First-principles data

At the PBEsol level, Si_I (site 2 of 4) in NaAuI4O12 in No. 1 (substitution level 1/8) shows a substitution energy of -4.37 eV.